trigonal F6NiSn2 (space group P-3); BEEF-vdW; modulus of rigidity (Hill average) 14.53 GPa; VRH-averaged elastic modulus E 35.87 GPa; elastic constant C11 70.02 GPa; elastic constant C12 23.00 GPa; elastic constant C13 6.52 GPa; elastic constant C33 24.14 GPa
orthorhombic Cu2GeO4 (space group Fddd), +1% (110) biaxial strain; HSE06 hybrid DFT; lowest q = 0 optical phonon frequency ν_opt (minus sign if imaginary) 116.1 cm⁻¹
orthorhombic Mo2NbReSe8 (space group Pmm2), +3% biaxial (010) strain at constant perpendicular cell length; rVV10; lowest q = 0 optical phonon frequency ν_opt (minus sign if imaginary) 19.60 cm⁻¹
rhombohedral Al3In4P4Sb3 (space group R3m); DFT (PBEsol); lowest q = 0 optical phonon frequency ν_opt (minus sign if imaginary) 25.22 cm⁻¹; isotropic average of the lattice thermal conductivity tensor at 300 K 9.440 W m-1 K-1; 300 K lattice thermal conductivity (LTC) transverse to the c axis 11.54 W m-1 K-1; isotopically pure lattice thermal conductivity κ_pure at 300 K, averaged over x, y and z 9.493 W m-1 K-1
monoclinic ordered ZnS0.6Te0.4 (space group C2), [010] axis strained by +3%, remaining dimensions unchanged; HSE06 hybrid DFT; computed bandgap 2.30 eV
monoclinic Ag2SSeSnTe (space group Cc); r2SCAN meta-GGA; density 5.571 g/cc; average nearest-neighbour interatomic distance 2.532 angstrom; cell length a 12.66 angstrom; b-axis lattice constant 7.495 angstrom; c-axis lattice parameter 7.201 angstrom; conventional-cell β 90.55 degrees
Ti2CGe MAX phase (space group P63/mmc), +0.5% biaxial strain in the (10-10) plane; HSE06 hybrid DFT; computed bandgap 0.00 eV; vs experimental value: unstrained Ti2CGe (P63/mmc): band gap 0 eV (a metal, no gap)
orthorhombic HgSTe2Zn2 (space group Imm2), with the lattice vectors of Cd2HgSTe2; evGW0@r2SCAN; computed bandgap 0.82 eV
orthorhombic CdSSeZn (space group Pmc2_1); DFT (PBEsol) (remark: doubtful); static dielectric constant ε0 10.0
monoclinic B2BaMgS6Sr (space group Cm), -2% (100) biaxial strain; DFT (PBEsol) (remark: without LO-TO splitting); highest Γ-point phonon frequency 872 cm⁻¹
hexagonal CaHgO2 (space group P6_3/mmc); vdW-DF2; hole effective mass (harmonic mean over directions) 1.335 m_0; modulus of rigidity (Hill average) 18.48 GPa; VRH-averaged elastic modulus E 50.78 GPa; elastic constant C11 91.32 GPa; elastic constant C12 34.36 GPa
monoclinic Cu2Ga2SeTe3 (space group C2); r2SCAN+SOC; atomic volume 25.9 Å³/atom